1. 1T-Gd₂CBr₂: r2SCAN+rVV10 electron mass (in the ab plane) 0.26 m_e, electron mass (along c) 2.4 m_e
2. high-pressure rhombohedral Berthollet's salt: r²SCAN electron mass (in the ab plane) 1.4 m_e, electron mass (along c) 1.1 m_e